Computed values

1. gas-phase dissociative attachment (e + Si(CF3)Cl2 → CF3 + SiCl2⁻): PBE0-D3(BJ)//ωB97X-D3(BJ) (remark: not checked against measurements) thermochemical onset at 0 K 0.44 eV
2. substitutional V at the W site in freestanding monolayer 2H-WSe2 under 2% biaxial tensile strain: dielectric-dependent range-separated hybrid r2SCAN stable charge state at midgap Fermi level -1 e, upper limit of the stable charge-state range 1 e, most negative stable charge state -1 e
3. amorphous In-Ga oxide (In:Ga = 1:1), H atom (of a hydroxyl; nearest O at 1.002 and 1.57 Å; its O has Ga at 1.90 Å (which has 4 O), Ga at 1.90 Å (4 O)) at an O vacancy holding two H (charge +2; as one H on metal and a hydroxyl; the missing O was bonded to 1 In and 2 Ga; nearest metals In at 2.0 Å, Ga at 2.2 Å, Ga at 2.2 Å, Ga at 3.2 Å and In at 3.3 Å): HSE06 on r2SCAN geometries (remark: such values missed their lab check, which had only other elements; a learned potential made the glass; the structure isn't a minimum in HSE06) C_Q(²H) 0.191 MHz, asymmetry η_Q of the quadrupole coupling tensor 0.07
4. cubic Y2O3 (Ia-3), Al substituting for Y, most stable configuration of each charge state: hybrid DFT (HSE06) (remark: the supercell may bias an open shell's anisotropy; unreliable, as a carrier is only weakly bound; not checked against measurements) algebraically smallest eigenvalue of P_ij, the elastic dipole tensor, in the -1 charge state with E_F at the valence-band edge (positive if the crystal expands) -12.0 eV, second-largest principal value of the elastic dipole tensor P_ij at q = -1 with the Fermi level at the valence band edge (positive sign for expansion) -8.9 eV, largest principal value of the elastic dipole tensor in charge state -1 with the Fermi level at the VBM (positive for lattice expansion) -6.0 eV
5. Pd2Si (P-62m), random distribution of silicon vacancies, concentration 17% on the silicon sublattice, 5.8 per 100 sites overall: DFT-PBEsol (remark: many defects may have changed form on relaxing; a cell changed shape, which a film might not allow) g(E_F), electronic density of states per atom at the Fermi level 0.36 states/(eV atom)
6. p(2×2) asymmetric-dimer phase of bare Si(100), band of the umbrella of CH3 bonded to Si (3 modes per cell) at the reacting site after the step SiMe3Cl → SiMe3* + Cl*, A_cell = 1.2 nm²: r2SCAN+rVV10 (remark: the product may have lower forms) harmonic vibrational frequency (intensity-weighted average) 1250 cm⁻¹, harmonic frequency of the deuterated isotopologue (D replacing H) 988 cm⁻¹
7. zinc-blende SiGe (F-43m), Sb migration by the interstitial mechanism, an ordered alloy, path: the lowest for long-range travel within one plane, charge -1: DFT (r2SCAN) (remark: not checked against measurements) E_m 0.93 eV
8. InGaZnO4 in the amorphous phase, In atom (neighbours O at 2.05, 2.06, 2.13 and 2.39 Å; H at 1.91 Å; nearest metal Zn at 3.17 Å; 1.86 Å from the defect) at an O vacancy holding one H (charge +1; as H on metal; the missing O was bonded to 3 In and 1 Ga; nearest metals In at 1.9 Å, In at 2.1 Å, Ga at 2.4 Å, In at 2.4 Å and Ga at 3.3 Å): DFT (r2SCAN) (remark: such values missed their lab check, which had only other elements; a learned potential made the glass; includes a lasting rearrangement of the glass) ¹¹⁵In NQCC (C_Q) 275 MHz, asymmetry η_Q of the quadrupole coupling tensor 0.76
9. gaseous Hf(OEt)4, name: tetraethoxohafnium: r2SCAN-D4//ωB97X-D3(BJ) (remark: not checked against measurements; the ion is at best metastable) EA_adiab -0.59 eV, anion vertical electron detachment energy (VEDE) 1.25 eV
10. adlayer of atomic N on Ru/Si-terminated CsCl-type RuSi(110), lateral cell area: 0.97 nm²: rev-vdW-DF2 (remark: the surface itself rearranges) eΦ at an adsorbate coverage of 14.4 per nm² 5.85 eV, adsorbate Bader charge, averaged over the adlayer, at 14.4 adsorbates/nm² -1.68 e, eΦ at an adsorbate coverage of 16.5 per nm² 5.88 eV, adsorbate Bader charge, averaged over the adlayer, at 16.5 adsorbates/nm² -1.67 e
11. CCCC* → CCC* + C* on Al-terminated RuAl(100): optB88-vdW//rev-vdW-DF2 (remark: not checked against measurements) ΔE of reaction with adsorbates at infinite separation 1.01 eV
12. quartz (SiO2) (P3_221), interstitial H adjacent to an O self-interstitial, spin state with total moment 1 μB for defect charge 0 and 0 μB for defect charge -1, metastable form of the defect at charge -1: hybrid DFT (HSE06) (remark: such values missed their lab check) structural relaxation energy of the q = 0 state from the atomic positions of the q = -1 state 1.79 eV, Huang–Rhys factor in charge state 0, starting from the geometry of charge state -1 44, accepting-mode phonon energy ħΩ for charge state 0, along the 0/-1 configuration coordinate 35 meV, structural relaxation energy of the q = -1 state from the atomic positions of the q = 0 state 2.28 eV, Huang–Rhys factor in charge state -1, starting from the geometry of charge state 0 49, accepting-mode phonon energy ħΩ for charge state -1, along the 0/-1 configuration coordinate 42 meV
13. gaseous RhCp(C2H4)2, name: (cyclopentadienyl)bis(ethylene)rhodium: ωB97X-D3(BJ) length of the shortest bond between central Rh and ligand C 2.104 angstrom, maximum Rh–C distance (central atom to ligand) 2.278 angstrom, C2H4-Rh-C2H4 angle 96 degrees, C2H4-Rh-Cp angle 132 degrees
14. aqueous reaction HF + H8OSi4 (SMILES O[SiH]1[SiH2][SiH2][SiH2]1) → SiHF(OH)(SiH2SiH2SiH3), un-ionized molecules at 1 M in pure water, without explicit solvation: DLPNO-CCSD(T)/CBS//B3LYP-D4 plus ωB97M-V/SMD solvation (remark: checked against only a few measurements; the continuum hydrates HF too weakly) G(products) − G(reactants) at 25 °C -155.7 kJ mol⁻¹
15. Ti(C2H4NO2)(OH)3(H2O) + C2H5NO2 = Ti(C2H4NO2)2(OH)2 + 2 H2O (aqueous), ligand, in any protonation state: glycinate: DLPNO-CCSD(T)/CBS//B3LYP-D4 plus ωB97M-V/SMD solvation with no outer waters (remark: not checked against measurements, and ωB97M-V/SMD's mean absolute error on binding constants is 8.1 log units) log K value for the reaction at 25 °C 5.1
16. La/Ga co-doped Hf0.5Zr0.5O2 (6.25/6.25 cat.%, antipolar o-phase, Pbca) with 3.12% of its O sites vacant for charge balance, zero external stress, random alloy modelled by one Hf14Zr14La2Ga2O62 SQS: DFT (r2SCAN) (remark: not checked against measurements) theoretical band gap E_g (counting any defect levels) 4.2 eV